First-principles data

Compound, Symmetry, Method, Result, expt.
Li4Ni3MnP4O16, Pm, r2SCAN+U, average Bader volume per Li atom 3.0 Å3; average Bader volume per Ni atom 9.3 Å3; average Bader volume per Mn atom 10.0 Å3; average Bader volume per P atom 2.8 Å3; average Bader volume per O atom 13.8 Å3, -
T-yttrium tantalate, I41/a, r2SCAN + SOC, r2SCAN band gap with spin-orbit coupling 4.95 eV, YTaO4 (phase not stated): optical gap = 5.0 eV (luminescence excitation spectrum)
La3CoIn3Sn2, P-62m, r2SCAN meta-GGA, In 5s orbital occupancy per atom 1.1; DOS-weighted average of E − EF over occupied In 5s states -5.70 eV; In 5p orbital occupancy per atom 2.0; DOS-weighted average of E − EF over occupied In 5p states -2.73 eV; Sn 5s orbital occupancy per atom 1.3; DOS-weighted average of E − EF over occupied Sn 5s states -7.45 eV, -
IrCr2V8, C2/m, r2SCAN meta-GGA, density of states at the Fermi level with spin-orbit coupling 0.84 per eV per atom; atomization energy per atom with SOC 4.79 eV atom⁻¹, -